Simulation summary

Formula & Symmetry & Theory & Compression modulus [GPa] \\
\hline
TaW2MoN4 & No. 187 & PET-OMat-S (machine-learned potential) & 370 \\
SrCa2Zn3 & No. 123 & PBEsol & 34 \\